Simulation summary

Crystal & System & Functional & Remark & Result \\
\hline
gaseous V(SiMe3)Cl3 & name: trichloro(trimethylsilyl)vanadium & binary-encounter-Bethe (BEB) theory on G0W0 levels//ωB97X-D3(BJ) & not checked against measurements & ⟨σ$_{ion}$ v⟩ for Maxwellian electrons at kT_e = 2 eV 5.8e-16 m³/s; ⟨σ$_{ion}$ v⟩ for Maxwellian electrons at kT_e = 3 eV 5.2e-15 m³/s; ⟨σ$_{ion}$ v⟩ for Maxwellian electrons at kT_e = 5 eV 3.6e-14 m³/s; ⟨σ$_{ion}$ v⟩ for Maxwellian electrons at kT_e = 10 eV 1.9e-13 m³/s \\
gaseous Mn(CO)2 & name: dicarbonylmanganese & binary-encounter-Bethe (BEB) theory on Hartree-Fock orbitals with an ωB97M-V threshold & not checked against measurements & ⟨σ$_{ion}$ v⟩ for Maxwellian electrons at kT_e = 2 eV 8.2e-16 m³/s; ⟨σ$_{ion}$ v⟩ for Maxwellian electrons at kT_e = 3 eV 3.5e-15 m³/s \\
gaseous CF3Br & name: bromotrifluoromethane & binary-encounter-Bethe (BEB) theory on G0W0 levels//ωB97X-D3(BJ) & not checked against measurements & ⟨σ$_{ion}$ v⟩ for Maxwellian electrons at kT_e = 2 eV 8.8e-17 m³/s; ⟨σ$_{ion}$ v⟩ for Maxwellian electrons at kT_e = 3 eV 9.3e-16 m³/s; ⟨σ$_{ion}$ v⟩ for Maxwellian electrons at kT_e = 5 eV 7.4e-15 m³/s; ⟨σ$_{ion}$ v⟩ for Maxwellian electrons at kT_e = 10 eV 4.6e-14 m³/s \\
gaseous Te(OH)(OtBu) & name: (tert-butoxo)(hydroxo)tellurium & binary-encounter-Bethe (BEB) theory on G0W0 levels//ωB97X-D3(BJ) & not checked against measurements & ⟨σ$_{ion}$ v⟩ for Maxwellian electrons at kT_e = 2 eV 8e-16 m³/s; ⟨σ$_{ion}$ v⟩ for Maxwellian electrons at kT_e = 3 eV 5.3e-15 m³/s; ⟨σ$_{ion}$ v⟩ for Maxwellian electrons at kT_e = 5 eV 3e-14 m³/s; ⟨σ$_{ion}$ v⟩ for Maxwellian electrons at kT_e = 10 eV 1.5e-13 m³/s \\
gaseous TeMe(NHtBu) & name: (tert-butylamido)(methyl)tellurium & binary-encounter-Bethe (BEB) theory on G0W0 levels//ωB97X-D3(BJ) & not checked against measurements & ⟨σ$_{ion}$ v⟩ for Maxwellian electrons at kT_e = 2 eV 1.3e-15 m³/s; ⟨σ$_{ion}$ v⟩ for Maxwellian electrons at kT_e = 3 eV 7.7e-15 m³/s; ⟨σ$_{ion}$ v⟩ for Maxwellian electrons at kT_e = 5 eV 4.1e-14 m³/s; ⟨σ$_{ion}$ v⟩ for Maxwellian electrons at kT_e = 10 eV 1.8e-13 m³/s \\
gaseous BCl2(NCO) & name: dichloro(isocyanato)borane & binary-encounter-Bethe (BEB) theory on G0W0 levels//ωB97X-D3(BJ) & not checked against measurements & ⟨σ$_{ion}$ v⟩ for Maxwellian electrons at kT_e = 2 eV 1.4e-16 m³/s; ⟨σ$_{ion}$ v⟩ for Maxwellian electrons at kT_e = 3 eV 1.6e-15 m³/s; ⟨σ$_{ion}$ v⟩ for Maxwellian electrons at kT_e = 5 eV 1.3e-14 m³/s; ⟨σ$_{ion}$ v⟩ for Maxwellian electrons at kT_e = 10 eV 7.6e-14 m³/s \\
gaseous InMe(NH2) & name: amido(methyl)indium & binary-encounter-Bethe (BEB) theory on G0W0 levels//ωB97X-D3(BJ) & not checked against measurements & ⟨σ$_{ion}$ v⟩ for Maxwellian electrons at kT_e = 2 eV 7e-16 m³/s; ⟨σ$_{ion}$ v⟩ for Maxwellian electrons at kT_e = 3 eV 4e-15 m³/s; ⟨σ$_{ion}$ v⟩ for Maxwellian electrons at kT_e = 5 eV 2e-14 m³/s; ⟨σ$_{ion}$ v⟩ for Maxwellian electrons at kT_e = 10 eV 8.7e-14 m³/s \\
gaseous PFCl & name: chlorofluorophosphorus & binary-encounter-Bethe (BEB) theory on G0W0 levels//ωB97X-D3(BJ) & not checked against measurements & ⟨σ$_{ion}$ v⟩ for Maxwellian electrons at kT_e = 2 eV 1.9e-16 m³/s; ⟨σ$_{ion}$ v⟩ for Maxwellian electrons at kT_e = 3 eV 1.5e-15 m³/s; ⟨σ$_{ion}$ v⟩ for Maxwellian electrons at kT_e = 5 eV 9.6e-15 m³/s; ⟨σ$_{ion}$ v⟩ for Maxwellian electrons at kT_e = 10 eV 5.1e-14 m³/s \\